First-principles data

With r2SCAN, we obtain for Li11N5Sr2 (space group Cmmm) a volume of 13.2 Å³ per atom.